{"formula": "Ge-substituted Hf0.5Zr0.5O2 (monoclinic, P21/c) with a Ge cation fraction of 6.25%", "case": "coherent with the (111) plane of the polar phase at 0% biaxial strain, in its own most stable orientation, one SQS supercell (Hf15Zr15Ge2O64)", "xc": "DFT (r2SCAN)", "remark": "not checked against measurements; the monoclinic phase is strongly distorted", "shortest edge of the pseudocubic cell [Å]": 5.070, "middle edge of the pseudocubic cell [Å]": 5.172, "longest edge of the pseudocubic cell [Å]": 5.409}
{"formula": "CaPb", "sg": "No. 123", "case": "geometry optimized at the r²SCAN level", "xc": "r2SCAN + Boltzmann transport with a constant mean free path", "remark": "this method missed its lab check; the lattice has imaginary phonons at 295 K in one or more functionals; the mean Hall coefficient's sign depends on the scattering that is assumed; so anisotropic that a polycrystal's value can lie far from the mean", "ordinary weak-field Hall coefficient at 295 K (negative if electron-like) (field along a) [×10⁻¹⁰ m³/C]": 2.66, "ordinary weak-field Hall coefficient at 295 K (negative if electron-like) (field along c) [×10⁻¹⁰ m³/C]": -1.01, "ordinary weak-field Hall coefficient at 295 K (negative if electron-like) (averaged over directions) [×10⁻¹⁰ m³/C]": 1.44}
{"formula": "zinc blende gallium(III) phosphide", "sg": "No. 216", "case": "Ni interstitial", "xc": "DFT (r2SCAN)", "Bader charge of the Ni atom (defect charge +1) [e]": 0.19, "Bader charge of the Ni atom (defect charge 0) [e]": 0.03}
{"formula": "a parallel bilayer of MoSe2 in AbA BcB stacking", "case": "sites lettered from the bottom, anions in capitals, in an applied vertical field D/ε0, positive upward, atoms held fixed", "xc": "r2SCAN+rVV10", "remark": "not checked against measurements", "out-of-plane electronic polarizability per area over ε0 (slope of the potential step against the field) [Å]": 11.13}
{"formula": "monoclinic zirconium oxide", "case": "O vacancy, charge -1, spin 1/2, on the O site with 4 Zr at a mean 2.21 Å, about C1 symmetry, nucleus: Zr with 6 O at 2.03 to 2.32 Å, 3.31 Å from the atom with the most spin", "xc": "PBEsol on HSE06 geometries", "net spin on the atom (in its Voronoi cell) [electrons]": 0.093}
{"formula": "near-interface oxygen vacancy in a-Al2O3/a-In3GaZn2O8", "case": "2.2 Å into the amorphous Al2O3 from interface 1, total charge +1, reaction: H in the O vacancy → the vacancy + H on a nearby anion", "xc": "HISS + transition-state theory with a kT/h prefactor", "remark": "one path at one site in one model; an end point may not be fully relaxed; more than one step, with one saddle converged; the products have a lower arrangement; not checked against measurements", "log10 of the zero-point-corrected reverse rate per second (at 125 °C)": -19.8, "log10 of the zero-point-corrected reverse rate per second (at 400 °C)": -6.2}
{"formula": "reaction SiCl* + H* → HCl* + Si* on Si-terminated TiSi(210) (axes b < c < a)", "xc": "RPBE//rev-vdW-DF2", "remark": "not checked against measurements", "reaction energy (each species adsorbed separately) [eV]": 0.80}
{"formula": "silicon dangling bond with three oxygen back bonds near the interface between SiO2 and the polar surfaces of 4H-SiC", "case": "4.6 Å into the amorphous SiO2 from interface 1, the Si face, (0001), of 4H-SiC against SiO2, total charge 0, reaction: Si-H + H′2 → Si-H′ + HH′", "xc": "RPBE", "remark": "one path at one site in one model; the same calculation in HSE06 missed its lab check", "energy of the initial state relative to the neutral passivated site alone and H2 in the gas [eV]": 0.19, "energy of the transition state relative to the neutral passivated site alone and H2 in the gas [eV]": 3.00, "energy of the final state relative to the neutral passivated site alone and H2 in the gas [eV]": 0.23}
{"formula": "the gas-phase dissociative ionization e⁻ + BH3(OH2) → BH3⁺ + H2O + 2 e⁻", "xc": "r2SCAN-D4//ωB97X-D3(BJ)", "remark": "not checked against measurements", "thermochemical threshold energy at 0 K [eV]": 12.25}
{"formula": "otherwise H-terminated Si(001)-(2×1) with rebonded SB steps", "case": "reaction PH3(g) → PH2* + H* (dissociative adsorption) at two neighbouring rebonded atoms at a step's foot (bare Ge and bare Ge), surface cell area 4.73 nm²", "xc": "r2SCAN+rVV10", "P-Ge distance at the transition state (a bond that the reaction forms) [Å]": 2.33, "H-Ge distance at the transition state (a bond that the reaction forms) [Å]": 1.95, "P-H distance at the transition state (a bond that the reaction breaks) [Å]": 1.65, "lower bound on the transition state's imaginary frequency [cm-1]": 738}
{"formula": "gas-phase dissociative electron attachment e⁻ + Hf(NMe2)3(OEt) → Hf(NMe2)2(OEt) + NMe2⁻", "xc": "ωB97M-V//ωB97X-D3(BJ)", "remark": "not checked against measurements", "thermochemical threshold energy at 0 K [eV]": 3.64}
{"formula": "an O vacancy near the interface of amorphous SiO2 on amorphous InGaZnO4 (model 2)", "case": "4.2 Å into the amorphous InGaZnO4 from interface 1, at a site bonded to 3 Ga", "xc": "hybrid DFT (HSE06)", "remark": "one site in one model", "net spin moment (charge state +2) [μB]": 0.00, "shortest distance across the vacancy, Ga-Ga (charge state +2) [Å]": 3.34}
{"formula": "hydroxylated α-cristobalite SiO2(101) with 4.9 single silanols per nm²", "case": "reaction O-Hf(NEtMe)3* + N2H4 → O-Hf(NEtMe)2(NHNH2)* + HNEtMe (co-reactant's ligand exchange; following O-H* + Hf(NEtMe)4 → O-Hf(NEtMe)3* + HNEtMe; the grafted Hf is bonded to one O and one OH of the surface), surface cell area 1.63 nm²", "xc": "HSE06-D3(BJ)//r2SCAN+rVV10", "remark": "r2SCAN+rVV10 missed its lab check on barriers; a barrierless path may exist; a higher saddle may lie on the way; a lower path may exist; other bonds change too", "reverse barrier (from the adsorbed products) [eV]": 1.45}
{"formula": "the gas-phase ion-pair formation e⁻ + GeH(OH) → GeH⁺ + OH⁻ + e⁻", "xc": "CCSD(T)//ωB97X-D3(BJ)", "remark": "not checked against measurements", "thermochemical threshold energy at 0 K [eV]": 10.29}
{"formula": "the reaction CH3F* → CH3* + F* on Al-terminated RuAl(100)", "xc": "harmonic transition-state theory on RPBE//rev-vdW-DF2", "remark": "a structure isn't fully relaxed", "log10 of the forward rate constant in s⁻¹ (200 °C)": 10.1, "log10 of the forward rate constant in s⁻¹ (300 °C)": 10.6, "log10 of the forward rate constant in s⁻¹ (400 °C)": 11.0, "log10 of the backward rate constant in s⁻¹ (300 °C, per site at unit coverages)": -14.3, "log10 of the reaction probability per collision from the gas (300 °C)": -4.8}
{"formula": "polar orthorhombic (Pca21) ZrO2 with uncompensated vacancies on 3.12% of the O sites", "case": "(111) film at -2% biaxial strain, Zr32O62 cell, single domain, axis 1 the long one and 3 along the polarization as counted from fluorite", "xc": "r2SCAN+rVV10", "remark": "not checked against measurements", "elastic constant C11 [GPa]": 414, "elastic constant C22 [GPa]": 380, "elastic constant C33 [GPa]": 318, "elastic constant C23 [GPa]": 120, "elastic constant C13 [GPa]": 127, "elastic constant C12 [GPa]": 179}
{"formula": "gaseous BeS⁺", "case": "doublet, cation of: beryllium monosulfide", "xc": "ωB97X-D3(BJ)", "Hirshfeld charge on the Be atom [e]": 0.89, "Hirshfeld charge on the S atom [e]": 0.11, "Hirshfeld spin population on the Be atom": 0.11, "Hirshfeld spin population on the S atom": 0.89}
{"formula": "CH2OH adsorbed on Al/Ni-terminated NiAl(110)", "xc": "rev-vdW-DF2", "shortest bond from adsorbate C to surface Ni [Å]": 1.99, "shortest bond from adsorbate O to surface Al [Å]": 1.94, "C-H bond length within the adsorbate [Å]": 1.10, "C-O bond length within the adsorbate [Å]": 1.52, "O-H bond length within the adsorbate [Å]": 0.98}
{"formula": "adsorbed CH3N(C)CH2CH2N(C)CH3 on Al/Co-terminated CoAl(110)", "xc": "rev-vdW-DF2", "shortest bond from adsorbate C to surface Co [Å]": 1.85, "shortest bond from adsorbate C to surface Al [Å]": 2.26, "longest C-N bond length within the adsorbate [Å]": 1.47, "C-C bond length within the adsorbate [Å]": 1.57}
{"formula": "gaseous La(NH2)2", "case": "name: diamidolanthanum", "xc": "binary-encounter-Bethe (BEB) theory on Hartree-Fock orbitals with an ωB97M-V threshold", "remark": "not checked against measurements; Hartree-Fock's electronic state may differ from DFT's", "total electron-impact ionization cross section at 8 eV [Å²]": 2.41, "total electron-impact ionization cross section at 10 eV [Å²]": 3.39, "total electron-impact ionization cross section at 12 eV [Å²]": 4.48, "total electron-impact ionization cross section at 15 eV [Å²]": 5.97, "total electron-impact ionization cross section at 20 eV [Å²]": 8.02, "total electron-impact ionization cross section at 30 eV [Å²]": 10.3}
{"formula": "the reaction TaI5* + AlCl3* → AlCl3I* + TaI4* on Al-terminated Al3Ta(110)", "xc": "harmonic transition-state theory on rev-vdW-DF2", "remark": "this method missed its lab check on barriers; close to its periodic image, so may depend on the cell's size; further bonds break past the saddle", "log10 of the forward rate constant in s⁻¹ (200 °C, per site at unit coverages)": 6.2, "log10 of the forward rate constant in s⁻¹ (300 °C, per site at unit coverages)": 7.2, "log10 of the forward rate constant in s⁻¹ (400 °C, per site at unit coverages)": 7.9, "log10 of the backward rate constant in s⁻¹ (300 °C, per site at unit coverages)": 3.4}
{"formula": "the bcc Mo(110) / Rh2Si-terminated MnP-type RhSi(101) junction", "case": "listed from the bottom up, matched at 8:2 surface cells, strained by up to 2.7%, each crystal's close-packed rows turned from the last one's by 4°", "xc": "PBEsol + Landauer transport", "remark": "the same calculation in r2SCAN missed its lab check on sharp joins of pure metals; an idealized interface; sensitive to the cell, as the crystal has few channels", "specific resistance [fΩ m²]": 7.08, "mean electron reflection probability (incident from the lower Mo) [%]": 92.0, "mean electron reflection probability (incident from the upper RhSi) [%]": 47.5, "Landauer conductance per area [×10¹⁵ S/m²]": 0.09849}
{"formula": "H2O* + Cl* → HCl* + OH* step on the (0001) surface of Ru", "xc": "harmonic transition-state theory on RPBE//rev-vdW-DF2", "remark": "only an estimate, as no saddle converged", "log10 of the forward rate constant in s⁻¹ (200 °C, per site at unit coverages)": -1.8, "log10 of the forward rate constant in s⁻¹ (300 °C, per site at unit coverages)": 0.8, "log10 of the forward rate constant in s⁻¹ (400 °C, per site at unit coverages)": 2.7, "log10 of the backward rate constant in s⁻¹ (300 °C, per site at unit coverages)": 12.7}
{"formula": "B4 zinc(II) oxide", "case": "As substituting for Zn, charge +3, defect conc. 1E20 cm-3, w/o free-carrier scattering", "xc": "r2SCAN + T-matrix and Boltzmann transport", "remark": "this method missed its lab check on dopants that give free carriers; the longest shear waves are probably too slow", "mean phonon-defect scattering rate from the mass change alone (0.5 THz) [ns⁻¹]": 0.00027, "mean phonon-defect scattering rate from the mass change alone (1 THz) [ns⁻¹]": 0.0041}
{"formula": "reaction Rh(acac)* + H* → Rh* + Hacac* on Si-terminated MnP-type RhSi(011) (axes b < a < c)", "case": "Hacac: acetylacetone (enol), acac: acetylacetonate", "xc": "RPBE//rev-vdW-DF2", "remark": "this method puts whole depositions too far uphill", "reaction energy (each species adsorbed separately) [eV]": 1.14}
{"formula": "a-In-Ga-O (cation ratio In:Ga = 1:5)", "case": "O atom (bonded to 2 In and 1 Ga at 1.91 to 2.09 Å), sample 2, generated by quenching, no defect introduced", "xc": "DFT (r2SCAN)", "remark": "such values missed their lab check; a learned potential made the glass", "quadrupole coupling C_Q of ¹⁷O [MHz]": 5.41, "field-gradient asymmetry η": 0.27}
{"formula": "copper (Cu)", "sg": "No. 225", "case": "pair of substitutional Mg and F atoms on the Cu sublattice, 4.25 Å pair in a 108-site cell, parent sites 4.37 Å apart, 2 host atoms common to both first shells", "xc": "DFT (r2SCAN)", "remark": "this method missed its lab check on indium's pairs in Cu and Ag", "binding energy (positive if they attract) [eV]": 0.009}
{"formula": "bare Si(100), with buckled dimers (p(2×2))", "case": "one impact of a neutral 50 eV Ar atom, incident at 75° from the normal, on a line that passes 1.56 Å from Si at the top and 1.55 Å from Si 0.7 Å below the top, slab at 0 K, depths below the host's highest atom, negative above it", "xc": "r2SCAN molecular dynamics", "remark": "one trajectory, not a mean", "distance from the projectile to its nearest atom (at 132.9 fs) [Å]": 3.83}
{"formula": "the reaction MoO(OH)Cl2* → MoO2Cl2* + H* on Mo(111)", "xc": "harmonic transition-state theory on RPBE//rev-vdW-DF2", "log10 of the forward rate constant in s⁻¹ (200 °C)": 4.5, "log10 of the forward rate constant in s⁻¹ (300 °C)": 6.0, "log10 of the forward rate constant in s⁻¹ (400 °C)": 7.0, "log10 of the backward rate constant in s⁻¹ (300 °C, per site at unit coverages)": 0.4}
{"formula": "an isolated pair of neutral As and Kr atoms", "case": "lowest electronic state found, spin-unrestricted", "xc": "scalar-relativistic r2SCAN", "expectation value of S² (0.3 Å apart)": 0.75, "expectation value of S² (0.35 Å apart)": 0.75, "expectation value of S² (0.4 Å apart)": 0.75, "expectation value of S² (0.45 Å apart)": 0.75, "expectation value of S² (0.5 Å apart)": 3.76, "expectation value of S² (0.6 Å apart)": 3.76}
{"formula": "V6Si5", "sg": "No. 72", "xc": "optB88-vdW//rev-vdW-DF2", "remark": "not checked against measurements", "harmonic free energy of formation at 200 °C [eV/atom]": -0.415, "harmonic free energy of formation at 300 °C [eV/atom]": -0.410, "harmonic free energy of formation at 400 °C [eV/atom]": -0.405}
{"formula": "MoS2 (5 ML, layer sequence AbA BcB AbA BcB AbA)", "case": "atomic planes listed from the bottom, A/B/C for anions and a/b/c for cations", "xc": "r2SCAN+rVV10", "remark": "not checked against measurements", "conduction band minimum relative to the vacuum above (at K) [eV]": -4.388, "share of the conduction band minimum on layer 1 from the bottom [%]": 0.00, "share of the conduction band minimum on layer 2 from the bottom [%]": 0.00, "share of the conduction band minimum on layer 3 from the bottom [%]": 100, "share of the conduction band minimum on layer 4 from the bottom [%]": 0.00, "share of the conduction band minimum on layer 5 from the bottom [%]": 0.00}